Calculated properties

We ran ωB97M-V//ωB97X-D3(BJ) on the gas-phase dissociation Os(OH)⁻ → Os + OH⁻ (remark: not checked against measurements; includes a large, rough spin-orbit shift) and found that its D(0 K) is 2.93 eV.
When the gas-phase dissociation TaPhF4⁺ → TaPhF3⁺ + F is calculated with ωB97M-V//ωB97X-D3(BJ) (remark: not checked against measurements), the D(0 K) is 3.46 eV.
We ran ωB97M-V//ωB97X-D3(BJ) on the gas-phase dissociation CF3OCF=CF2⁺ → CF3O + C2F3⁺ (parent molecule: perfluoro(methyl vinyl ether)) (remark: not checked against measurements; a ground state's spin is unsure) and found that its D(0 K) is 5.27 eV.
When the gas-phase dissociation CF3CH=CF2⁻ → CF2=CH + CF3⁻ (parent molecule: 1,1,3,3,3-pentafluoropropene) is calculated with ωB97M-V//ωB97X-D3(BJ) (remark: not checked against measurements), the D(0 K) is 3.03 eV.
We ran ωB97M-V//ωB97X-D3(BJ) on the gas-phase dissociation Ta(vinyl)F4⁺ → TaF4 + C2H3⁺ (remark: not checked against measurements) and found that its D(0 K) is 2.06 eV.
We ran ωB97M-V//ωB97X-D3(BJ) on O loss from VO(NH2)3⁺ to give V(NH2)3⁺ in the gas phase (remark: not checked against measurements; unsure, as CCSD(T) disagrees) and found that its D(0 K) is 4.42 eV.
We ran ωB97M-V//ωB97X-D3(BJ) on the gas-phase dissociation Mo(NtBu)2(OH)⁻ → Mo(NtBu)(OH)⁻ + NtBu (remark: not checked against measurements) and found that its D(0 K) is 4.81 eV.
When the gas-phase dissociation HfCl3(OiPr)⁻ → HfCl3 + OiPr⁻ is calculated with ωB97M-V//ωB97X-D3(BJ) (remark: not checked against measurements), the D(0 K) is 4.35 eV.
We ran ωB97M-V//ωB97X-D3(BJ) on the gas-phase dissociation AlH3(OMe2)⁻ (in loosely held pieces) → AlH2(OMe2) + H⁻ (remark: not checked against measurements; the ion is at best metastable; a dipole-bound anion wouldn't show in this basis) and found that its D(0 K) is 2.55 eV.
We ran ωB97M-V//ωB97X-D3(BJ) on the gas-phase dissociation SbH2(tBu)⁻ → SbH(tBu) + H⁻ (remark: not checked against measurements; the ion is at best metastable) and found that its D(0 K) is 1.47 eV.
We ran ωB97M-V//ωB97X-D3(BJ) on the gas-phase dissociation AsHBr2⁻ → AsBr2 + H⁻ (remark: not checked against measurements) and found that its D(0 K) is 3.88 eV.
We ran ωB97M-V//ωB97X-D3(BJ) on the gas-phase dissociation WCp2H2⁻ → WCpH2⁻ + Cp (remark: not checked against measurements; the ion is at best metastable) and found that its D(0 K) is 3.79 eV.
When the unimolecular decomposition SiHF2I⁻ → I⁻ + SiHF2 in vacuum is calculated with ωB97M-V//ωB97X-D3(BJ) (remark: not checked against measurements), the D(0 K) is 0.87 eV.
When the gas-phase dissociation SiCl3(NHMe)⁺ → SiCl2(NHMe) + Cl⁺ is calculated with ωB97M-V//ωB97X-D3(BJ) (remark: not checked against measurements), the D(0 K) is 8.66 eV.
We ran ωB97M-V//ωB97X-D3(BJ) on the gas-phase dissociation Mo(iPrCp)2H2⁺ → Mo(iPrCp)H2⁺ (rearranged) + iPrCp (remark: not checked against measurements) and found that its D(0 K) is 5.36 eV.
We ran ωB97M-V//ωB97X-D3(BJ) on bond cleavage in gaseous LaFCl2⁻ yielding LaCl2⁻ and a neutral F atom (remark: not checked against measurements) and found that its D(0 K) is 6.69 eV.
When the gas-phase dissociation SbH2Me⁺ → SbH2⁺ + CH3 is calculated with ωB97M-V//ωB97X-D3(BJ) (remark: not checked against measurements), the D(0 K) is 2.34 eV.
We ran ωB97M-V//ωB97X-D3(BJ) on the gas-phase dissociation B(vinyl)3⁻ → B(vinyl)2⁻ + C2H3 (remark: not checked against measurements) and found that its D(0 K) is 4.69 eV.
When the gas-phase dissociation TiF4(NCMe)⁺ (rearranged) → TiF3(NCMe) + F⁺ (NCMe: acetonitrile) is calculated with ωB97M-V//ωB97X-D3(BJ) (remark: not checked against measurements), the D(0 K) is 11.71 eV.
We ran ωB97M-V//ωB97X-D3(BJ) on the gas-phase dissociation CHF2CHF⁺ → CHF2CF⁺ + H (parent molecule: 1,2,2-trifluoroethyl radical) (remark: not checked against measurements) and found that its D(0 K) is 4.84 eV.
We ran ωB97M-V//ωB97X-D3(BJ) on the gas-phase fragmentation [Rh(SiH3)(CO)2]⁺ → [Rh(CO)2]⁺ + SiH3 (remark: not checked against measurements; a ground state's spin is unsure) and found that its D(0 K) is 2.85 eV.
We ran ωB97M-V//ωB97X-D3(BJ) on the gas-phase dissociation SnMe3(OAc)⁺ → SnMe2(OAc)⁺ + CH3 (remark: not checked against measurements) and found that its D(0 K) is 0.48 eV.
We ran ωB97M-V//ωB97X-D3(BJ) on the gas-phase dissociation GaMe(OtBu)⁺ → Ga(OtBu) + CH3⁺ (remark: not checked against measurements) and found that its D(0 K) is 4.34 eV.
When the gas-phase dissociation VOBr3⁻ → VBr3 + O⁻ is calculated with ωB97M-V//ωB97X-D3(BJ) (remark: not checked against measurements; unsure, as CCSD(T) disagrees; the double hybrid and the other functionals disagree), the D(0 K) is 7.54 eV.
We ran ωB97M-V//ωB97X-D3(BJ) on Cl loss from IrCl(CO)⁺ to give Ir(CO)⁺ in the gas phase (remark: not checked against measurements) and found that its D(0 K) is 2.70 eV.
We ran ωB97M-V//ωB97X-D3(BJ) on the gas-phase dissociation 4-MeOC6H4NH2⁺ → C7H7O⁺ (SMILES COc1cc[c]cc1) + NH2 (parent molecule: 4-methoxyaniline) (remark: not checked against measurements; a ground state's spin is unsure) and found that its D(0 K) is 5.57 eV.
When the dissociation of Pd(PF3)⁺ into Pd⁺ and PF3 in the gas phase is calculated with ωB97M-V//ωB97X-D3(BJ) (remark: not checked against measurements), the D(0 K) is 1.59 eV.
We ran ωB97M-V//ωB97X-D3(BJ) on the reaction InHBr2⁺(g) → InHBr(g) + Br⁺(g) (remark: not checked against measurements) and found that its D(0 K) is 5.22 eV.
We ran ωB97M-V//ωB97X-D3(BJ) on the gas-phase dissociation BH3(SMe2)⁺ → BH2(SMe2) + H⁺ (remark: not checked against measurements) and found that its D(0 K) is 8.40 eV.
When the gas-phase dissociation ZrCl(NH2)2⁺ → ZrCl(NH2) + NH2⁺ is calculated with ωB97M-V//ωB97X-D3(BJ) (remark: not checked against measurements; a ground state's spin is unsure), the D(0 K) is 9.27 eV.
We ran ωB97M-V//ωB97X-D3(BJ) on the gas-phase dissociation Ga(NEt2)⁺ → Ga + NEt2⁺ (rearranged) (remark: not checked against measurements) and found that its D(0 K) is 0.94 eV.
We ran ωB97M-V//ωB97X-D3(BJ) on the gas-phase dissociation SeH(OtBu)⁻ → Se(OtBu)⁻ + H (remark: not checked against measurements) and found that its D(0 K) is 1.74 eV.